Q: What does r²SCAN give for orthorhombic Lu2Mn3Rh [Cmcm]?
A: The calculated bandgap is 0.00 eV.

Q: What does HSE06 give for cubic dipotassium molybdate (K2MoO4) [Fd-3m]?
A: The calculated bandgap is 6.29 eV.

Task: estimate the DD-r2SCANH with spin-orbit coupling result for orthorhombic barium pentafluoroaluminate (BaAlF5) [P2_12_12_1].
Answer: calculated bandgap 13.29 eV

Q: What does HSE06 give for tetragonal Cs2F6S [P4mm]?
A: The calculated bandgap is 4.78 eV.